Calculated properties

B1 BaSe, -1.5% [110] uniaxial strain by PET-MAD-S 1.6 (machine-learned potential) -> energy difference ΔE with respect to the unstrained lattice 1.349 meV atom⁻¹, uniaxial stress (+ tensile, − compressive) -0.801 GPa
hexagonal WC in P6̄m2, under biaxial strain of +1% in the (0001) plane by SevenNet-0 (machine-learned potential) -> energy difference ΔE with respect to the unstrained lattice 3.988 meV atom⁻¹, mean in-plane normal stress in the tension-positive convention 5.881 GPa